Calculated properties

| Compound | Symmetry | System | Theory | Remark | Result |
|---|---|---|---|---|---|
| LiScSn2O6 | R3 | - | PBEsol | - | GH 73.79 GPa; E_Hill 188.6 GPa; elastic modulus C11 247.4 GPa; elastic modulus C12 103.3 GPa; elastic modulus C13 89.07 GPa |
| TiOF2 | Cmmm | on the lattice of NbOF2 | MACE-MPA-0 (machine-learned potential) | - | GH 47.86 GPa; E_Hill 112.5 GPa; isotropic Poisson ratio (VRH) 0.175; longitudinal sound velocity vl (polycrystalline) 7.044 km s⁻¹; shear sound speed (polycrystalline) 4.422 km s⁻¹; Debye temperature from elastic constants 560.8 K |
| Sc4Sb3Se | Cmmm | - | PET-OMAD-S (machine-learned potential) | - | GH 40.72 GPa; E_Hill 102.9 GPa; isotropic Poisson ratio (VRH) 0.264; longitudinal sound velocity vl (polycrystalline) 4.773 km s⁻¹; shear sound speed (polycrystalline) 2.704 km s⁻¹; Debye temperature from elastic constants 313.6 K |
| Rb2PbI4 | C2/m | - | PET-OMat-S (machine-learned potential) | - | GH 5.06 GPa; E_Hill 12.82 GPa; isotropic Poisson ratio (VRH) 0.268; longitudinal sound velocity vl (polycrystalline) 1.913 km s⁻¹; shear sound speed (polycrystalline) 1.078 km s⁻¹; Debye temperature from elastic constants 98.06 K |
| Fe7Co2Al3 | Cm | - | EAM (force field) | - | GH 71.31 GPa; E_Hill 183.2 GPa; total energy with respect to the Immm configuration with 67% unlike-atom pairs -11.49 meV/atom; isotropic Poisson ratio (VRH) 0.285; longitudinal sound velocity vl (polycrystalline) 5.994 km s⁻¹; shear sound speed (polycrystalline) 3.289 km s⁻¹ |
| In7N2P5 | I-4m2 | - | PET-OMat-S (machine-learned potential) | - | GH 35.54 GPa; E_Hill 91.22 GPa; elastic modulus C11 131.1 GPa; elastic modulus C12 29.90 GPa; elastic modulus C13 53.51 GPa; elastic modulus C33 96.20 GPa |
| VAu3 | Pm-3m | - | vdW-DF-C09 | doubtful | GH 30.44 GPa; E_Hill 85.85 GPa; isotropic Poisson ratio (VRH) 0.410; longitudinal sound velocity vl (polycrystalline) 3.561 km s⁻¹; shear sound speed (polycrystalline) 1.390 km s⁻¹; Debye temperature from elastic constants 182.8 K |
| Zr4Ti2VBi | Amm2 | - | MACE-MPA-0 (machine-learned potential) | - | GH 29.35 GPa; E_Hill 79.28 GPa; isotropic Poisson ratio (VRH) 0.351; longitudinal sound velocity vl (polycrystalline) 4.187 km s⁻¹; shear sound speed (polycrystalline) 2.009 km s⁻¹; Debye temperature from elastic constants 245.4 K |
| Sn3Ge3SeS3Te2 | P1 | P1 atomic arrangement with 50% mixed pairs | PET-OMAD-S (machine-learned potential) | - | GH 18.73 GPa; E_Hill 48.62 GPa; largest normal-mode wavenumber at the simulation cell's Brillouin-zone center 234.6 cm^-1; isotropic Poisson ratio (VRH) 0.298; longitudinal sound velocity vl (polycrystalline) 3.390 km s⁻¹; shear sound speed (polycrystalline) 1.819 km s⁻¹ |
| Ag2MoTe4 | I-42m | - | rev-vdW-DF2 | - | GH 13.18 GPa; E_Hill 33.23 GPa; elastic modulus C11 54.26 GPa; elastic modulus C12 10.76 GPa; elastic modulus C13 13.86 GPa |
| HfMoS2Te2 | P-6m2 | - | rev-vdW-DF2 | - | GH 22.74 GPa; E_Hill 57.67 GPa; elastic modulus C11 128.9 GPa; elastic modulus C12 44.52 GPa; elastic modulus C13 15.85 GPa; elastic modulus C33 38.62 GPa |
| Cd3PrBi2 | P-3m1 | - | MACE-MPA-0 (machine-learned potential) | - | GH 12.40 GPa; E_Hill 34.09 GPa; elastic modulus C11 66.41 GPa; elastic modulus C12 47.71 GPa; elastic modulus C13 30.55 GPa; elastic modulus C33 60.53 GPa |
| Ti2Mo5 | C2/m | - | EAM (force field) | - | GH 98.64 GPa; E_Hill 254.8 GPa; isotropic Poisson ratio (VRH) 0.291; longitudinal sound velocity vl (polycrystalline) 6.275 km s⁻¹; shear sound speed (polycrystalline) 3.405 km s⁻¹; Debye temperature from elastic constants 448.4 K |
| CaMg2CdSe4 | Fmmm | - | MACE-MPA-0 (machine-learned potential) | - | GH 31.47 GPa; E_Hill 79.67 GPa; elastic modulus C11 98.98 GPa; elastic modulus C12 30.60 GPa; elastic modulus C13 36.81 GPa; elastic modulus C33 105.0 GPa |
| CoCu7 | Fm-3m | - | HSE06 | not the ground state; doubtful | GH 56.71 GPa; E_Hill 148.1 GPa; elastic modulus C11 171.1 GPa; elastic modulus C12 105.4 GPa; elastic modulus C44 81.72 GPa; isotropic Poisson ratio (VRH) 0.306 |
| Cd2HgTe3 | P3m1 | - | LDA | - | GH 14.52 GPa; E_Hill 39.35 GPa; elastic modulus C11 68.93 GPa; elastic modulus C12 35.99 GPa; elastic modulus C13 31.51 GPa; elastic modulus C33 72.23 GPa |
| LaEuTi2O6 | P4/mmm | - | PET-OMat-S (machine-learned potential) | - | GH 84.79 GPa; E_Hill 219.0 GPa; elastic modulus C11 317.6 GPa; elastic modulus C12 102.6 GPa; elastic modulus C13 103.3 GPa; elastic modulus C33 319.1 GPa |
| Ti4Nb4W4CoCu3 | P-43m | - | MACE-MPA-0 (machine-learned potential) | - | GH 60.17 GPa; E_Hill 162.7 GPa; elastic modulus C11 240.6 GPa; elastic modulus C12 154.1 GPa; elastic modulus C44 75.06 GPa; isotropic Poisson ratio (VRH) 0.352 |
| Cd3STe2 | Imm2 | - | PET-OMat-S (machine-learned potential) | - | GH 14.70 GPa; E_Hill 39.23 GPa; isotropic Poisson ratio (VRH) 0.335; longitudinal sound velocity vl (polycrystalline) 3.342 km s⁻¹; shear sound speed (polycrystalline) 1.666 km s⁻¹; Debye temperature from elastic constants 174.1 K |
| InAl4AsPSb3 | P1 | P1 order with 80% unlike pairs | PET-OMAD-S+D3(BJ) (machine-learned potential) | - | GH 27.46 GPa; E_Hill 71.59 GPa; largest normal-mode wavenumber at the simulation cell's Brillouin-zone center 412.1 cm^-1; total energy with respect to the Cm-ordered phase -0.773 meV/atom; isotropic Poisson ratio (VRH) 0.303; Vickers hardness predicted by an empirical model 4.147 GPa |
| SrAg3 | P63/mmc | - | PBEsol | - | GH 17.88 GPa; E_Hill 47.17 GPa; ΔE relative to R-3m -18.76 meV/atom; isotropic Poisson ratio (VRH) 0.319; longitudinal sound velocity vl (polycrystalline) 3.051 km s⁻¹; shear sound speed (polycrystalline) 1.572 km s⁻¹ |
| ZnAl4As4Te | R3m | on the lattice of ZnAl4As4Se | PBEsol | - | GH 35.73 GPa; E_Hill 93.44 GPa; elastic modulus C11 136.8 GPa; elastic modulus C12 56.94 GPa; elastic modulus C13 49.23 GPa |
| InTiTe2 | P4/mmm | - | SevenNet-0 (machine-learned potential) | - | GH 14.81 GPa; E_Hill 40.55 GPa; elastic modulus C11 68.63 GPa; elastic modulus C12 64.68 GPa; elastic modulus C13 20.34 GPa; elastic modulus C33 115.3 GPa |
| Cs2RbInF6 | Fm-3m | - | PBEsol | - | GH 10.83 GPa; E_Hill 29.30 GPa; elastic modulus C11 71.39 GPa; elastic modulus C12 13.96 GPa; elastic modulus C44 4.85 GPa |